First-principles data

substrate-free HfO$_{2}$ film with a thickness of 8 cation layers, cut parallel to the (110) plane of the polar Pca21 crystal, polar axis ∥ c, 3 O_ads (peroxide)/36 Å² on each face by r2SCAN+rVV10 (remark: not checked against measurements) -> distance between cation planes 1 and 2, counting from the side with the higher vacuum potential 1.606 Å, distance between cation planes 2 and 3, counting from the side with the higher vacuum potential 2.026 Å, distance between cation planes 3 and 4, counting from the side with the higher vacuum potential 1.599 Å, distance between cation planes 4 and 5, counting from the side with the higher vacuum potential 2.031 Å, distance between cation planes 5 and 6, counting from the side with the higher vacuum potential 1.579 Å, distance between cation planes 6 and 7, counting from the side with the higher vacuum potential 2.043 Å
a free-standing (101) film of 8 cation layers cut from polar orthorhombic (Pca21) Hf0.5Zr0.5O2, polar axis c, Hf and Zr in alternate planes, with 2 × (O replaced by 2 F) on each face per 37 Å² cell by r2SCAN+rVV10 (remark: not checked against measurements; it may have no barrier to the lower form; only metastable) -> cation sublattice layer spacing L1–L2 (L1 at the positive face of the polarization P) 1.503 Å, cation sublattice layer spacing L2–L3 (L1 at the positive face of the polarization P) 2.053 Å, cation sublattice layer spacing L3–L4 (L1 at the positive face of the polarization P) 1.751 Å, cation sublattice layer spacing L4–L5 (L1 at the positive face of the polarization P) 1.865 Å, cation sublattice layer spacing L5–L6 (L1 at the positive face of the polarization P) 1.807 Å, cation sublattice layer spacing L6–L7 (L1 at the positive face of the polarization P) 1.878 Å
substrate-free ZrO$_{2}$ film with a thickness of 6 cation layers, cut parallel to the (100) plane of the polar Pca21 crystal, polar axis: c, surface substitution: one O by 2 F, substitutions per face: 2, cell area: 26 Å² by r2SCAN+rVV10 (remark: not checked against measurements) -> d_1,2 (cation layers numbered from the surface, mean of both surfaces) 2.662 Å, d_2,3 (cation layers numbered from the surface, mean of both surfaces) 2.636 Å, d_3,4 (cation layers numbered from the surface, mean of both surfaces) 2.636 Å